{"compound": "β-Si3N4(0001) surface with OH and NH densities of 6.0 and 6.0 nm⁻², respectively", "system": "inhibitor layer of trimethoxy(propyl)silane (bound by Si(nPr)(OMe)3 + H* → SiC5H13O2* + CH4O), grafting density 0.7 molecules/nm², 1.50 nm² simulation cell", "method": "r2SCAN+rVV10", "remark": "one edge is a state of the slab's back; the slab has a lower form; this layer may not form", "slab E_HOMO (vacuum level = 0) [eV]": -5.71, "energy of the slab's lowest empty electronic level with the vacuum level at zero [eV]": -1.02}
{"compound": "a-TiO2 with a surface OH coverage of 4.1 per nm²", "system": "inhibitor layer of 3-hexyne (bound by hexyne + H* → C6H11*), cell footprint 1.46 nm²", "method": "rev-vdW-DF2//r2SCAN+rVV10", "remark": "r2SCAN+rVV10 missed its lab check on layers' densities and losses; one patch of a glass that a learned potential made; sensitive to the site", "reaction energy per additional molecule on increasing the coverage from 0 to 0.7 nm⁻² [eV]": -1.87, "reaction energy per additional molecule on increasing the coverage from 0.7 to 1.4 nm⁻² [eV]": -1.63, "reaction energy per additional molecule on increasing the coverage from 1.4 to 2 nm⁻² [eV]": -1.67, "reaction energy per additional molecule on increasing the coverage from 2 to 2.7 nm⁻² [eV]": -1.50, "reaction energy per additional molecule on increasing the coverage from 2.7 to 3.4 nm⁻² [eV]": -1.14}
{"compound": "COOH* → COH* + O* on W(110)", "method": "r2SCAN+rVV10//rev-vdW-DF2", "remark": "the same calculation in rev-vdW-DF2 missed its lab check", "intrinsic activation energy of the surface step, from the adsorbed reactant [eV]": 0.24}
{"compound": "diffusion of the Al vacancy along the coincidence interface of NiAl(110) with Ru(0001)", "system": "surface cell ratio 8:15, misorientation 30°, Ru strain ε1 = -0.2%, ε2 = -2.2%", "method": "PBEsol", "remark": "the same calculation in r2SCAN missed its lab check; an idealized interface", "ΔE_seg (reference: same defect in bulk NiAl, negative = segregation favored) [eV]": -0.41}
{"compound": "amorphous In-Ga-Zn oxide (In:Ga:Zn = 1:1:2)", "system": "O atom (neighbours Zn at 1.86 Å (which has 3 O), Ga at 1.87 Å (4 O), In at 2.27 Å (6 O); 3.2 Å from the defect) at an O vacancy (charge +1; the missing O was bonded to 1 In, 1 Ga and 2 Zn; nearest metals In at 1.8 Å, Zn at 2.4 Å, Zn at 2.4 Å, Ga at 2.7 Å and Zn at 3.4 Å)", "method": "r2SCAN", "remark": "a learned potential made the glass; this form is never the stable one in HSE06", "integrated s spin density within the atom's PAW sphere [electrons]": 0.002, "on-site p spin magnetisation within the PAW radius [electrons]": 0.057}
{"compound": "elementary step H2* + Cl* → HCl* + H* on Al3Sc(111) with mixed Al/Sc termination", "method": "optB88-vdW//rev-vdW-DF2", "remark": "the same calculation in rev-vdW-DF2 missed its lab check", "activation energy relative to the separately adsorbed reactants [eV]": 1.40}
{"compound": "Hf(NEtMe)4 adsorbed on amorphous SiO2 with 4.1 OH per nm²", "system": "adsorbed without dissociation, 0.69/nm²", "method": "r2SCAN+rVV10", "remark": "this method missed its lab check; one small patch, and a learned potential made the glass; the surface is metastable, as it has a lower form; at best metastable, as a reacted form is lower in r2SCAN+rVV10", "adsorption energy, negative when adsorption is favourable [eV]": -1.55}
{"compound": "N on O's site in amorphous In-Ga-Zn oxide (In:Ga:Zn = 4:2:3)", "system": "at an O site originally bonded to In at 2.05 Å, In at 2.10 Å, In at 2.11 Å", "method": "HSE06", "remark": "a learned potential made the glass; not checked against measurements, and a related check on crystals missed; the RPA puts such levels lower in energy; one site in one model", "E_c − ε(+/-) [eV]": 0.63}
{"compound": "reaction of the OH⁻ anion with SiHF2–GeH3 (model compound for SiGe) that cleaves the Si–Ge linkage in water", "system": "3 added explicit waters, c(etchant) = 1 mol/L, associative path instead of the lowest path located", "method": "LC-ωPBE-D3(BJ)/SMD//B3LYP-D4", "remark": "this method missed its lab check; rough, as a constrained structure stands in for a saddle; ωB97M-V's barriers for Ge and SiGe are far above those from measured etch rates", "maximum Gibbs energy rise from the reactants or any minimum to a later transition state at 25 °C [kJ/mol]": 51.2}
{"compound": "hexagonal GeO2", "system": "germanium vacancy, charge -1, spin 1/2, about C1 symmetry, nucleus: O with 2 Ge at 1.73 to 1.91 Å, part of the defect, 3.87 Å from the atom with the most spin", "method": "PBEsol on HSE06 geometries", "remark": "this charge is never the stable one; another electronic state than HSE06's", "isotropic hyperfine interaction with the oxygen-17 nucleus [MHz]": 0.04, "¹⁷O anisotropic hfi parameter (A∥ − a)/2 [MHz]": -0.37, "¹⁷O quadrupole coupling constant [MHz]": -6.10, "spin density integrated over the atom's Voronoi cell [electrons]": 0.002}
{"compound": "reactant complex of the gas-phase oxidative addition Ir(acac)(CO) + NH3 → IrH(acac)(NH2)(CO)", "system": "singlet; acac: acetylacetonate", "method": "ωB97M-V//ωB97X-D3(BJ)", "remark": "not checked against measurements", "relative enthalpy at 298 K (vs. separated reactants) [kJ/mol]": -195.6}
{"compound": "AlN, layered hexagonal, buckling suppressed by constraint, cation-site dopants Ca (8.33%) and Ta (4.17%)", "system": "fully relaxed, single Al42Ca4Ta2N48 SQS", "method": "HSE06 on r2SCAN+rVV10 geometries", "remark": "this method missed its lab check", "calculated energy band gap (counting any defect levels) [eV]": 2.90}
{"compound": "AlN(10-10) with 1 ML NH2 atop surface Al and 1 ML H atop surface N (one per site)", "system": "band of the symmetric C-H stretch of CH3 bonded to C (3 modes per cell) at the reacting site after the step N-H* + Hf(NEtMe)4 → N-Hf(NEtMe)3* + HNEtMe, cell covering 0.9 square nanometres", "method": "rev-vdW-DF2", "remark": "the product may have lower forms", "intensity-weighted average harmonic wavenumber [cm⁻¹]": 2937}
{"compound": "OsAl", "space_group": "No. 221", "system": "boron interstitial, B2H6/H2 atmosphere at 1 bar per gas, in the absence of compound formation", "method": "PBEsol on rescaled r2SCAN geometries", "remark": "not checked against measurements", "base-10 logarithm of the solid solubility of boron at 100 °C in atoms per matrix atom": -7.6, "base-10 logarithm of the solid solubility of boron at 400 °C in atoms per matrix atom": -2.0}
{"compound": "homogeneous gas reaction in which PtCl2(CO)2 and AlI3 swap ligands to yield PtClI(CO)2 and AlClI2", "method": "ωB97M-V//ωB97X-D3(BJ)", "remark": "not checked against measurements; the saddle lies below the separated products", "H(TS) − H(separated reactants) at 298 K on the singlet (S = 0) surface [kJ/mol]": -68.9}
{"compound": "pair of neutral Br and Sb atoms in vacuum", "system": "lowest state found, referenced to the free atoms", "method": "scalar-relativistic CCSD(T)", "remark": "not checked against measurements", "energy relative to the separated atoms at R = 0.45 Å [eV]": 3569.9, "energy relative to the separated atoms at R = 0.5 Å [eV]": 2594.2, "energy relative to the separated atoms at R = 0.6 Å [eV]": 1481.0, "energy relative to the separated atoms at R = 0.7 Å [eV]": 895.9, "energy relative to the separated atoms at R = 0.8 Å [eV]": 546.7, "energy relative to the separated atoms at R = 0.9 Å [eV]": 336.5}
{"compound": "dissociative electron ionisation of an isolated C2HF5 molecule giving neutral CF3CHF, F⁺ and 2 outgoing electrons", "system": "parent molecule: pentafluoroethane", "method": "r2SCAN-D4//ωB97X-D3(BJ)", "thermochemical threshold E_th(0 K) [eV]": 22.39}
{"compound": "tetragonal (P42/nmc) Hf0.5Zr0.5O2 doped with Sn on 6.25% of the cation sites, plus uncompensated vacancies on 3.12% of the O sites", "system": "fully relaxed, single Hf15Zr15Sn2O62 SQS", "method": "r2SCAN", "remark": "the same calculation in r2SCAN+rVV10 missed its lab check", "ΔE vs. Pca2_1 [meV per formula unit]": 31.0}
{"compound": "monoclinic HfO2", "space_group": "P21/c", "system": "interstitial H next to interstitial N, charge +2, C1 symmetry, local vibrational mode: the highest of 4, mainly a stretch of N-H", "method": "r2SCAN", "remark": "the structure may be metastable in r2SCAN", "single-mode anharmonic fundamental ν_01 [cm⁻¹]": 3079, "anharmonic v = 0 → 2 transition wavenumber [cm⁻¹]": 5992, "anharmonic fundamental ν_01 after H → D isotopic substitution [cm⁻¹]": 2288, "anharmonic isotopic frequency ratio ν_H/ν_D": 1.346, "relative frequency shift due to anharmonicity Δν_anh/ν_harm [%]": -5.1}
{"compound": "diamond-cubic Ge", "space_group": "No. 227", "system": "substitutional mercury dopant, spin state with total moment 1 μB for defect charge -1 and 0 μB for defect charge -2", "method": "DD-r2SCAN", "remark": "such barriers missed their lab check, and real ones can be far lower", "classical activation energy for electron capture at charge -1, from the CC diagram [eV]": 0.37, "electron capture barrier from Marcus theory (initial charge state -1) [eV]": 0.74, "Marcus hole-capture barrier, q = -2 [eV]": 0.50}
{"compound": "freestanding (001)-oriented HfO2 thin film 6 cation layers thick, cut from the ferroelectric orthorhombic Pca2_1 phase", "system": "polar axis along c, 1×2 supercell (52 Å²) with 2 OH⁻ adsorbed on the positive surface and 2 H⁺ on the negative, 1 Ce substituting for Hf in the negative surface's outermost cation layer", "method": "one-shot HSE06 on r2SCAN+rVV10 orbitals and geometries", "remark": "not checked against measurements; sensitive to the arrangement of H; the k-mesh can miss a band edge", "ionization potential (IP) on the positive-polarization side [eV]": 7.59, "ionization energy (IE) at the face with negative polarization charge [eV]": 7.05, "electron affinity E_vac − E_C on the side with positive bound polarization charge [eV]": 2.91, "electron affinity (negative polarization face) [eV]": 2.37, "calculated energy band gap (counting any surface states) [eV]": 4.68}
{"compound": "amorphous oxide of In and Ga in the atomic ratio 1:5", "system": "O atom (bonded to 3 Ga; 3.45 Å from the defect) at interstitial H (charge -1; as a hydroxyl; nearest metals Ga at 2.5 Å, Ga at 2.5 Å, Ga at 2.7 Å, Ga at 3.0 Å and Ga at 3.1 Å)", "method": "r2SCAN", "remark": "not checked against measurements; a learned potential made the glass; metals trap two of the electrons, and in HSE06 such forms are almost never as stable as charge +1; includes a lasting rearrangement of the glass; without the cell's charged background, about 0.2 eV higher per unit of positive charge; with the core hole its sign may differ", "initial-state O 1s core-level shift (CLS) from the mean O binding energy in the defect-free film [eV]": -0.07, "initial-state contribution to the O 1s binding energy shift, referenced to the same atom with no defect present [eV]": -0.11}
{"compound": "amorphous 1:3:2 indium-gallium-zinc oxide", "system": "Zn atom (neighbours O at 1.94, 1.98 and 2.11 Å; H at 1.63 Å; nearest metal Ga at 3.00 Å; 1.63 Å from the defect) at an O vacancy holding one H (charge -1; as H on metal; the missing O was bonded to 1 In, 1 Ga and 2 Zn; nearest metals Ga at 1.5 Å, Zn at 1.9 Å, Zn at 2.6 Å, In at 2.7 Å and Ga at 3.6 Å)", "method": "r2SCAN ΔSCF", "remark": "not checked against measurements; a learned potential made the glass; it may ionize in a larger cell; metals trap two of the electrons, and in HSE06 such forms are almost never as stable as charge +1; without the cell's charged background, about 0.2 eV higher per unit of positive charge", "Zn 2p core-level shift (CLS) from the mean Zn binding energy in the pristine film [eV]": 0.09}
{"compound": "Br-adsorbed NiSi(010) (0.9 atoms/nm² on the bare surface, Pnma setting with b shortest)", "system": "simulation cell with a 1.13 nm² cross-section parallel to the surface", "method": "r2SCAN+rVV10", "remark": "from a provisional projection; the starting surface has a lower form", "pre-modification mean ICOHP of intact back-bonds to Ni and Si at surface Si sites that receive 1 added Br [eV]": -2.53, "mean back-bond ICOHP after the modification step for surface silicon bearing 1 added Br (intact bonds to nickel and silicon only) [eV]": -2.34}
{"compound": "Co(iPr-amd)2 adsorbed on Si-terminated CoSi2(111)", "system": "iPr-amd: N,N'-diisopropylacetamidinate", "method": "rev-vdW-DF2", "remark": "this method missed its lab check on binding energies", "G_ads (harmonic), 10 Pa, 200 °C [eV]": -0.80, "G_ads (harmonic), 10 Pa, 300 °C [eV]": -0.42, "G_ads (harmonic), 10 Pa, 400 °C [eV]": -0.05}
{"compound": "gas-phase dissociative electron attachment e⁻ + Si(iPr)Cl3 → Si(iPr)Cl2 + Cl⁻", "method": "B2GP-PLYP-D3(BJ)//ωB97X-D3(BJ)", "remark": "not checked against measurements", "thermochemical threshold E_th(0 K) [eV]": 1.23}
{"compound": "gas-phase reaction Zr(OMe)4(NMe3) → Zr(OMe)4 + NMe3", "method": "a collision-limit estimate on ωB97M(2)//PBE0-D3(BJ)", "remark": "not checked against measurements", "log₁₀ of the upper-bound high-pressure-limit rate coefficient in s⁻¹ at 200 °C": 9.2, "log₁₀ of the upper-bound high-pressure-limit rate coefficient in s⁻¹ at 300 °C": 10.5, "log₁₀ of the upper-bound high-pressure-limit rate coefficient in s⁻¹ at 400 °C": 11.5}
{"compound": "trivalent Si center back-bonded to two Si atoms and one O atom near the Si(001)/SiO2 interface", "system": "1.2 Å into the Si from interface 1, total charge 0, reaction: Si• + H2 → Si-H + H", "method": "r2SCAN", "remark": "one path at one site in one model; the released atom ends up bonded, not free; the same calculation in HSE06 missed its lab check", "ΔE_IS vs. DB⁰ + H2(g) [eV]": 0.08, "saddle-point energy relative to the neutral dangling bond and H2 at infinite separation [eV]": 0.93, "E_FS relative to neutral DB + H2(g) [eV]": -0.34, "ΔE_rxn (separated reactants → separated products) [eV]": 1.02}
{"compound": "amorphous 2:3:1 indium-gallium-zinc oxide", "system": "O atom (neighbours Ga at 1.89 Å (which has 5 O), Ga at 1.89 Å (5 O), In at 2.21 Å (6 O); 2.42 Å from the defect) at interstitial H (charge -1; as H on metal; nearest metals Zn at 1.6 Å, Ga at 1.9 Å, Zn at 2.3 Å, Ga at 2.8 Å and Ga at 3.0 Å)", "method": "LAK on r2SCAN geometries", "remark": "such values missed their lab check; a learned potential made the glass; usually not the lowest form at this charge", "¹⁷O QCC (C_Q) [MHz]": -3.75, "EFG tensor asymmetry": 0.51}
{"compound": "orthorhombic ScRuSi", "system": "r2SCAN-relaxed structure, b < a < c", "method": "LAK + Boltzmann transport with a constant mean free path", "remark": "the same calculation in r2SCAN missed its lab check; so anisotropic that a polycrystal's value can lie far from the mean", "weak-field ordinary Hall coefficient at 295 K with the magnetic field along the a axis [×10⁻¹⁰ m³/C]": 3.02, "ordinary low-field Hall coefficient R_H for B ∥ b at 295 K (negative for electrons) [×10⁻¹⁰ m³/C]": 4.11, "low-field ordinary R_H (295 K, H ∥ c) [×10⁻¹⁰ m³/C]": 4.76, "295 K ordinary Hall coeff. (low field, avg. over directions, − for electrons, + for holes) [×10⁻¹⁰ m³/C]": 3.96}
{"compound": "amorphous 5:1:6 indium-gallium-zinc oxide", "system": "Zn atom (bonded to 4 O; 2.89 Å from the defect) at an O vacancy holding one H (charge -1; as H on metal; the missing O was bonded to 3 In; nearest metals In at 1.9 Å, In at 2.2 Å, In at 2.4 Å, In at 2.5 Å and Ga at 3.6 Å)", "method": "r2SCAN", "remark": "not checked against measurements; a learned potential made the glass; it may ionize in a larger cell; metals trap two of the electrons, and in HSE06 such forms are almost never as stable as charge +1; includes a lasting rearrangement of the glass; without the cell's charged background, about 0.2 eV higher per unit of positive charge; with the core hole its sign may differ", "initial-state Zn 1s core-level shift (CLS) from the mean Zn binding energy in the defect-free film [eV]": -0.31, "initial-state contribution to the Zn 1s binding energy shift, referenced to the same atom with no defect present [eV]": 0.23}
{"compound": "gaseous SbOCl3", "system": "name: trichlorooxoantimony", "method": "ωB97X-D3(BJ)", "q_Hirshfeld(Sb) [e]": 0.66, "q_Hirshfeld(O) [e]": -0.42, "net charge on each Cl atom from Hirshfeld population analysis [e]": -0.08}